We ran DFT (r2SCAN) on Rb₄PbMg₃F₁₂ (Im-3m) and found that its formation energy from the elements is -3.29 eV/atom.
When Cu18Ga (R-3) is calculated with DFT (r2SCAN), the formation energy from the elements is -0.02 eV/atom.
When Sc₄SiBr₆ (Pbam) is calculated with r2SCAN+rVV10, the formation energy from the elements is -1.66 eV/atom.
When Fr₂GeSe₄ (C2/m) is calculated with r2SCAN+rVV10, the formation energy from the elements is -0.90 eV/atom.